DFT results

Crystal	Case	Theory	Remark	Aluminum-27 nuclear quadrupole coupling eQV_zz/h [MHz]	N↑ − N↓ in the atom's Voronoi cell [electrons]
corundum (Al2O3)	Si_Al-v_Al complex, charge +1, spin 3/2, about C3 symmetry, nucleus: Al with 6 O at 1.84 to 1.99 Å, 1.87 Å from the atom with the most spin, mean of 3 alike	r²SCAN on HSE06 geometries	the ground state is unsure	-1.70	-0.005
w-AlN	C_N-v_N complex, charge +3, spin 1/2, about Cs symmetry, nucleus: Al with 4 N at 1.88 to 1.92 Å, 4.82 Å from the atom with the most spin, mean of 2 alike	r²SCAN on HSE06 geometries	-	2.38	0.006